Simulation summary

compound; space group; theory; result
orthorhombic K3Ti2ON3; No. 62; DFT-r2SCAN; atomic volume 19.0 Å^3/atom
tetragonal La3RuSbSiO2Br; No. 129; r²SCAN+rVV10; "mass density 6.68 g/cm³; E_hull (compound itself excluded from the hull) 14 meV/atom; cohesive energy of the solid 6.16 eV atom⁻¹; electronic density of states at the Fermi level N(E_F) 0.23 per eV per atom"